First-principles data

Calculations on monoclinic PtNi3Si4 [Pm] (-0.5% isotropic strain within the (001) plane) with DFT-PBEsol yield a longest Ni–X distance (X = first-shell neighbor) of 2.767 angstrom and an out-of-plane strain ε⊥ for the (001) orientation of 0.523 %.
Calculations on CoNiGeSi [Pmm2] (-1.2% biaxial strain in the (010) plane) with DFT-PBEsol yield a longest Ni–X distance (X = first-shell neighbor) of 2.383 angstrom and an out-of-plane strain ε⊥ for the (010) orientation of 1.478 %.